Computed values

When NbS2ICl in Cm, No. 8 is calculated with r²SCAN+rVV10, the theoretical band gap is 1.6 eV.
When Li2MgBr4 in I-42m is calculated with DFT (r2SCAN), the density is 2.96 g/cm³, the energy above competing phases is 38 meV/atom and the cohesive energy is 3.15 eV/atom.
When YNi4B4 in P42/nmc, No. 137 is calculated with DFT (r2SCAN), the volume is 10 Å³/atom.
We ran DFT (r2SCAN) on Cu4ZnFeGe2S8 in Amm2, No. 38 and found that its formation energy is -0.5 eV/atom.
We ran hybrid DFT (HSE06) on Li2WTcO6 in R3 and found that its band gap by HSE06 is 2.44 eV.
We ran DFT (PBEsol) on PrMg2PdSn in I4/mmm, No. 139 (remark: 4f moments left out) and found that its net magnetic moment is 0.0 μB/atom.
When SbSF in P21, No. 4 is calculated with hybrid DFT (HSE06), the theoretical band gap is 2.0 eV.
When Mn2WN4 in Fd-3m is calculated with DFT (r2SCAN), the net magnetic moment is 1.1 μB/atom.
When TiSi4C5 in P3m1, No. 156 is calculated with DFT (PBE), the formation energy is -0.2 eV/atom.
When CrFeSi2 in P21, No. 4 is calculated with DFT (r2SCAN), the volume is 12 Å³/atom.
We ran optB86b-vdW on IrSeI in F-43m, No. 216 and found that its volume is 27 Å³/atom.
We ran DFT (r2SCAN) on CuCr2TeS2Cl in P41, No. 76 and found that its volume is 20 Å³/atom.
When Zr4Ni3Be5 in Pm (no spin) is calculated with DFT (r2SCAN), the volume is 13 Å³/atom.
When Li2Co3O6 in C2/m, No. 12 is calculated with DFT (r2SCAN) (remark: the magnetic order is undecided), the largest atomic moment is 0.25 μB, the magnetisation is 0.00 T, the size of the spin polarisation at Fermi level is 0.0 % and the lead of parallel spins over the best other order is -1 meV per magnetic atom.
When La3NiO6 in C2/m, No. 12 is calculated with r²SCAN+U, the formation energy is -3.0 eV/atom.
We ran DFT (r2SCAN) on Li2CrMoS4 in P2/m and found that its density is 3.61 g/cm³ and its cohesive energy is 4.14 eV/atom.